Calculated properties

## MoO3 (100)/Sb2AsS2 (20-1) stack
r2SCAN+rVV10 results
separation work: 0.324 J/m²
shortest interatomic distance across the interface: 2.76 Å
interface dipole: 2.02 eV

## ZnSiN2 (010)/ferroelectric orthorhombic ZrO2 (100) stack
r2SCAN+rVV10 results
separation work: 3.31 J/m²
shortest interatomic distance across the interface: 1.65 Å
interface dipole: 0.0902 eV

## YbPd (110)/cubic CdS (110) stack
r2SCAN+rVV10 results
remark: this method failed a lab check: work of separation
separation work: 1.57 J/m²

## Y3Al5O12 (110)/VFeSb (110) stack
r2SCAN+rVV10 results
separation work: 1.94 J/m²
shortest interatomic distance across the interface: 1.77 Å
interface dipole: -0.0436 eV

## YSb (100)/Cu (111) stack
r2SCAN+rVV10 results
separation work: 1.88 J/m²
shortest interatomic distance across the interface: 2.61 Å
contact potential Vc: -0.850 eV

## InSe (0001) (P-6m2)/GaAs (111)B stack
r2SCAN+rVV10 results
separation work: 0.351 J/m²
shortest interatomic distance across the interface: 2.55 Å
interface dipole: -0.544 eV

## InGaO3 (0001)/Ba5Nb4O15 (0001) stack
r2SCAN+rVV10 results
separation work: 0.514 J/m²
shortest interatomic distance across the interface: 1.95 Å
interface dipole: 1.19 eV

## Hf5Te4 (100)/CaF2 (110) stack
r2SCAN+rVV10 results
remark: this method failed a lab check: work of separation
separation work: 0.417 J/m²

## Pb (111)/PtS2 (0001) stack
r2SCAN+rVV10 results
remark: this method failed a lab check: work of separation
separation work: 0.652 J/m²

## Au (111)/Te3SeO8 (001) stack
r2SCAN+rVV10 results
remark: this method failed a lab check: work of separation
separation work: 0.396 J/m²

## Rb2HgO2 (101)/hexagonal MoTe2 (0001) stack
r2SCAN+rVV10 results
separation work: 0.225 J/m²
shortest interatomic distance across the interface: 3.50 Å
interface dipole: -1.07 eV

## Na3OCl (110)/InGaSb2 (100) [zincblende (110)] stack, lattice match 2
r2SCAN+rVV10 results
separation work: 1.03 J/m²
shortest interatomic distance across the interface: 1.88 Å
interface dipole: -3.90 eV

## Pbam PbZrO3(001) on Fm-3m Ba2MgWO6(100)
r2SCAN+rVV10 results
separation work: 2.58 J/m²
shortest interatomic distance across the interface: 2.04 Å
interface dipole: 2.09 eV

## Pm-3m NiAl(110) on P-62m CaP(10-10)
r2SCAN+rVV10 results
remark: this method failed a lab check: work of separation
separation work: 1.71 J/m²

## SrAg5 (0001)/Ru (0001) stack
r2SCAN+rVV10 results
separation work: 2.77 J/m²
shortest interatomic distance across the interface: 2.63 Å
contact potential Vc: -1.42 eV

## Fe (110)/BeP2 (11-1) stack
r2SCAN+rVV10 results
remark: this method failed a lab check: work of separation
separation work: 2.45 J/m²